First-principles data

At the PBEsol level, a (010) film of PdAuSn8 (about 12 Å thick (on the ordered crystal's own axes), with Sb for the outermost Sn) shows a mean NN distance of 2.776 Å, a thickness between the outermost atoms of 8.934 Å and a distance from a substituted site to the nearest host atom in the film of 2.771 Å.
At the PBEsol level, the (110) PdNiGeSi surface in Pmm2, no. 25 (d_slab = 7.0 Å) shows a mean NN distance of 2.411 Å, a slab thickness between the outermost nuclei of 4.746 Å and a shortest nearest-neighbor distance of 2.355 Å.
According to PBEsol, the (110) Ti2MnCo surface in P4/mmm, no. 123 (d_slab = 8.3 Å) (remark: doubtful) has a mean NN distance of 2.454 Å, a slab thickness between the outermost nuclei of 6.218 Å and a shortest nearest-neighbor distance of 2.389 Å.
According to r²SCAN+D3(BJ), a sheet of MoSTe in R3m (2 layers) has a mean NN distance of 2.520 Å, a thickness between the outermost atoms of 9.930 Å and a mean layer spacing of 6.576 Å.
According to PBEsol, a thin (0001)-oriented layer of Li5In4 (roughly 9 Å in thickness, a {111} face of the cubic parent, outermost lithium substituted with zinc) has a mean NN distance of 2.752 Å, a thickness between the outermost atoms of 7.474 Å and a distance from a substituted site to the nearest host atom in the film of 2.669 Å.
According to PBE, the (101) SrCo2As2 surface in I4/mmm, no. 139 (d_slab = 11.3 Å) has a mean NN distance of 2.458 Å, a slab thickness between the outermost nuclei of 10.22 Å and a shortest nearest-neighbor distance of 2.224 Å.
According to PBE, the (11-20) surface of Cd2SeTe in R3m (4.5 Å film) has a mean NN distance of 2.655 Å, a slab thickness between the outermost nuclei of 2.989 Å and a shortest nearest-neighbor distance of 2.603 Å.
At the rev-vdW-DF2 level, a sheet of SnBiSbSe4 in R3m (1 layer) shows a mean NN distance of 2.903 Å, a thickness between the outermost atoms of 10.53 Å and a lattice parameter a of 4.132 Å.